Task: estimate the r2SCAN+rVV10 result for cesium sodium lanthanum chloride (CsNaLaCl$_5$) (C2/c, no. 15).
Answer: centre of gravity of the occupied Cl 3p states with respect to the top of the valence band -0.79 eV

Task: estimate the r²SCAN result for Hf$_6$InAl intermetallic (P4/mmm, no. 123) (remark: metallic, and in good metals electrons carry most of the heat).
Answer: Pugh's ratio B/G 1.65, longitudinal sound velocity v$_L$ 4.08 km/s, shear sound velocity 2.36 km/s, mean sound velocity v$_m$ 2.62 km/s, Debye characteristic temperature 283 K and minimum lattice thermal conductivity κ$_{min}$ 0.65 W m-1 K-1